tetragonal SrH₄N₂(001) (No. 141) (t_film = 5.5 Å) was studied in HSE06, where its VBM depth below vacuum equals 4.71 eV. monoclinic PbAl₂TiO₆(001) (No. 15) (t_film = 8.3 Å) was studied in r2SCAN+rVV10, where its VBM depth below vacuum equals 6.08 eV. Within r2SCAN, a (010) surface slab of BiSb₃Te₆ (thickness: approx. 8 Å, indexing: ordered cell) is found to have a VBM depth below vacuum of 4.98 eV. Within PBEsol+D3(BJ), a 2D sheet of monoclinic MgSb₂F₈ (No. 12) (1L) is found to have a VBM depth below vacuum of 6.78 eV. hexagonal MgMoN₂(112̄0) (No. 194) (t_film = 4.3 Å) was studied in HSE06, where its VBM depth below vacuum equals 4.15 eV. Within PBEsol, monoclinic ordered FrBr₀.₄I₀.₆(110) (No. 12) (t_film = 10.1 Å) is found to have a VBM depth below vacuum of 5.13 eV. A sheet of PdN2O6 was studied in vdW-DF3-opt2 (remark: doubtful: it relaxed to a cell whose proportions differ from the given one's by over 8%), where its VBM depth below vacuum equals 7.20 eV. Within HISS, the (110) surface of K3BP2 (C2/c) (18.5 Å film) is found to have a VBM depth below vacuum of 3.34 eV.